Calculated properties

Compound, Case, Theory, Remark, "C 1s binding energy (referenced to the vacuum level of the adsorbate-free surface, calibrated to one measured line) [eV]"
α-cristobalite SiO2(101) with 4.9 single silanols per nm², "C atom (in C3H7Cl2HfO; bonded to 3 H and C; one of 2 alike) of the adsorbed product of the step O-HfCl3* + iPrOH → O-HfCl2(OiPr)* + HCl (earlier: HfCl4 binds at O-H and loses Cl as HCl), coverage 0.61 per nm²", r2SCAN ΔSCF on r2SCAN+rVV10 geometries, "its lab check passed, but had no case like this; the product may have lower forms", 290.00